{"formula": "aqueous cleavage of the Si-N bond of Si(SiH3)3-NHSiH3 (a cluster model of silicon-rich nitride) by water", "case": "in neat water with 3 additional explicit waters, associative route", "xc": "LC-ωPBE-D3(BJ)/SMD//B3LYP-D4", "remark": "this method missed its lab check; the change with temperature is unreliable; ωB97M-V's Si-N barriers are far below those from measured etch rates", "log10 of the Eyring rate constant per bond (s⁻¹) in pure water at 80 °C": -4.2, "log10 of the Eyring rate constant per bond (s⁻¹) in pure water at 160 °C": -2.7}
{"formula": "gas-phase dissociative electron attachment e⁻ + NbCl4(OiPr) → NbCl3(OiPr)⁻ + Cl", "xc": "r2SCAN-D4//ωB97X-D3(BJ)", "remark": "not checked against measurements", "reaction threshold energy from thermochemistry at 0 K [eV]": 1.77}
{"formula": "aqueous Si-O bond cleavage by H₃PO₄ in the silylated oxide or low-k film cluster model SiH(CH₃)₂-OSiH₃", "case": "with 3 extra water molecules treated explicitly, 1 mol L⁻¹ etchant, direct pathway involving no adduct", "xc": "ωB97M-V/C-PCM//B3LYP-D4", "remark": "this method missed its lab check", "ΔG‡ at 25 °C (maximum rise in G from the reactants or any prior minimum) [kJ mol⁻¹]": 94.7, "lg(k/s⁻¹) per bond from Eyring theory at 25 °C and c(etchant) = 1 mol/L": -3.8}
{"formula": "Cl₂ on fluorinated bixbyite Y₂O₃(111) (3.1 bridging F/nm²)", "case": "non-dissociative adsorption, θ = 0.52 nm⁻²", "xc": "r2SCAN+rVV10", "remark": "partly dissociated, with a bond stretched by over 18%; at best metastable, as a reacted form is lower in r2SCAN+rVV10", "slab deformation energy [eV]": 0.80, "adsorbate distortion energy [eV]": 0.84, "interaction energy between the deformed adsorbate and the deformed surface [eV]": -2.63, "change in nonlocal dispersion energy on adsorption [eV]": -0.23, "ZPE change on adsorption [eV]": 0.03, "top harmonic vibrational wavenumber of the adsorbate [1/cm]": 308}
{"formula": "diamond cubic elemental silicon", "case": "substitutional S dopant paired with a substitutional Sb dopant (S_Si–Sb_Si), charge 0, spin 1/2, about C3v symmetry, nucleus: Si with 4 Si at 2.36 to 2.37 Å, 5.87 Å from the atom with the most spin, mean of 6 alike", "xc": "DD-PBE0 on HSE06 geometries", "remark": "the cell is far too small for this state", "atomic spin population (Voronoi partitioning) [electrons]": 0.008}
{"formula": "cubic TiC (titanium(IV) carbide)", "sg": "Fm3̄m, No. 225", "case": "Cr interstitial (Crᵢ)", "xc": "RPBE on r2SCAN geometries", "remark": "not checked against measurements", "solution energy of Cr relative to bulk Cr [eV]": 6.29}
{"formula": "m-hafnium(IV) oxide", "case": "Hf-site Ba paired with Hf-site Ti (Ba_Hf–Ti_Hf), charge -2, atom: O with 1 Ti at 1.76 Å, 1 Hf at 2.11 Å and 1 Ba at 2.43 Å, 1.8 Å from the defect", "xc": "r2SCAN ΔSCF", "remark": "such values missed their lab check", "O 1s binding energy shift with respect to the corresponding site in the pristine bulk [eV]": -0.52, "O 1s XPS chemical shift vs. the mean of all oxygen sites in the defect-free crystal [eV]": -0.77, "initial-state O 1s binding-energy shift with respect to the corresponding site in the pristine crystal [eV]": -0.21, "final-state term of the O 1s CLS (referenced to the equivalent site in the defect-free bulk) [eV]": -0.31}
{"formula": "CH3CH adsorbed on Al/Cu-terminated θ-CuAl2(101)", "xc": "optB88-vdW//rev-vdW-DF2", "remark": "the same calculation in rev-vdW-DF2 missed its lab check", "formation energy relative to CH₄(g) and H₂(g) [eV]": 1.72}
{"formula": "aqueous-phase reaction of OH⁻ with GeH₂(GeH₃)-GeH₃ (Ge cluster model) that breaks the Ge-Ge bond", "case": "with 2 extra water molecules treated explicitly, 1 mol L⁻¹ etchant, direct pathway involving no adduct", "xc": "ωB97M-V/SMD//B3LYP-D4", "remark": "this method missed its lab check; ωB97M-V's barriers for Ge and SiGe are far above those from measured etch rates", "gas-phase electronic contribution to ΔG‡ at 25 °C [kJ mol⁻¹]": -29.3, "solvation contribution to the Gibbs free energy of activation (implicit solvent, 25 °C) [kJ mol⁻¹]": 93.1, "ZPE contribution to ΔG‡ at 25 °C [kJ mol⁻¹]": -8.7, "thermal enthalpy correction to ΔG‡ (excluding ZPE) at 25 °C [kJ mol⁻¹]": 3.1, "entropy correction (-TΔS) to the Gibbs activation energy at 25 °C [kJ mol⁻¹]": 38.7}
{"formula": "monoclinic HfO₂(010) sandwiched between TiN(001) electrodes with an excess of 7.5 O atoms/nm²", "case": "interstitial O (0.3 Å into the electrode from the electrode's outer plane; nearest its centre are O at 0.0 Å, Ti at 2.0 Å and Ti at 2.1 Å) in a stack", "xc": "PBEsol on r2SCAN geometries", "remark": "atoms' shifts narrowly missed their lab check; one small model of the interface; includes a wider rearrangement of the stack; atoms move off their sites", "initial-state N 1s XPS shift produced by the defect at a single atomic site 2.7 Å from its center [eV]": 0.14, "defect-induced chemical shift of the nitrogen 1s binding energy (initial state, one atom, lower-valued of 2 environments at 2.8 Å from the defect centre) [eV]": 0.00, "mean defect-induced chemical shift of the nitrogen 1s binding energy (initial state, 2 atoms, higher-valued of 2 environments at 2.8 Å from the defect centre) [eV]": 0.14, "initial-state O 1s XPS shift produced by the defect at a single atomic site 3.0 Å from its center [eV]": 0.20, "defect-induced chemical shift of the nitrogen 1s binding energy (initial state, one atom, lower-valued of 2 environments at 3.1 Å from the defect centre) [eV]": -0.24, "initial-state N 1s core-electron binding energy shift (ΔCEBE) induced by the defect on one atom lying 3.1 Å from its centre, the higher in value of 2 classes at that radius [eV]": -0.10}
{"formula": "Ir–F bond scission in IrF* to give Ir* and F* on N-modified Ir(111) (3.9 N adatoms per nm²)", "case": "lateral cell area: 1.03 nm²", "xc": "harmonic transition-state theory on rev-vdW-DF2", "remark": "this method missed its lab check on clean surfaces' barriers", "log10 of the forward rate constant in s⁻¹ at 200 °C": -3.0, "log10 of the forward rate constant in s⁻¹ at 300 °C": -0.3, "log10 of the forward rate constant in s⁻¹ at 400 °C": 1.6, "log₁₀(k_−1/s⁻¹), reverse step, per site with θ = 1 for each reacting adsorbate, T = 300 °C": 9.9}
{"formula": "Si2N2O", "sg": "Cmc21", "case": "Au migration by the interstitial mechanism, path: the lowest for long-range travel along one line, charge +1", "xc": "PBEsol", "remark": "not checked against measurements", "lowest eigenvalue of the saddle-point elastic dipole tensor relative to the orientation-averaged ground state (positive for lattice expansion) [eV]": 1.1, "middle eigenvalue of ΔP = P_saddle − ⟨P_ground state⟩, with ⟨ ⟩ the average over orientations (positive for lattice expansion) [eV]": 3.7, "maximum eigenvalue of the elastic dipole difference P_saddle − ⟨P_gs⟩, with ⟨ ⟩ the average over orientations (positive = expansive) [eV]": 8.7}
{"formula": "non-crystalline Ga-Zn oxide of metal composition Ga:Zn = 1:5", "case": "Ga atom (bonded to 4 O; 3.41 Å from the defect) at an O vacancy (charge 0; the missing O was bonded to 2 Ga and 1 Zn; nearest metals Ga at 1.5 Å, Ga at 1.5 Å, Zn at 2.1 Å, Zn at 3.0 Å and Zn at 3.4 Å)", "xc": "LAK on r2SCAN geometries", "remark": "such values missed their lab check; a learned potential made the glass; the sign means little, as η is near 1", "C_Q(⁷¹Ga) [MHz]": -20.8}
{"formula": "bare ruthenium (0001) substrate", "case": "band of the antisymmetric deformation of CH3 bonded to Al (2 modes per cell) at the reacting site after the step AlMe2(OiPr) → AlMe(OiPr)* + Me*, A_cell = 1.0 nm²", "xc": "r2SCAN+rVV10", "remark": "such values missed their lab check in r2SCAN+rVV10; the product may have lower forms", "lowest harmonic normal-mode frequency within the band [1/cm]": 1425, "highest harmonic frequency in the band [1/cm]": 1432}
{"formula": "α-aluminum(III) oxide", "sg": "R3̄c, No. 167", "case": "Al-site Sc (Sc_Al), energetically preferred configuration in each charge state", "xc": "HSE06", "remark": "the supercell may bias an open shell's anisotropy; not checked against measurements", "rate of change of the formation energy with equibiaxial tensile strain in (001), charge -1, Fermi level at the top of the valence band [meV/%]": -399, "minimum ∂E_form/∂ε over orientations, uniaxial tension along [100] with lateral relaxation, charge state -1, Fermi level at E_v [meV/%]": -146, "formation energy change per unit tensile strain under [100] uniaxial stress, highest value over orientations, q = -1, E_F at the valence band maximum [meV/%]": -129}
{"formula": "Hf_Si close to the HfO₂–Si(001) interface", "case": "d = 0.4 Å into a-HfO₂ from the lower Si(001) interface (interface 2), site bonded to 2×O + 2×Si", "xc": "r2SCAN", "remark": "one site in one model; includes a wider rearrangement of the stack; the same calculation in HSE06 missed its lab check", "effective correlation energy U for defect charge q = 0 [eV]": 1.21}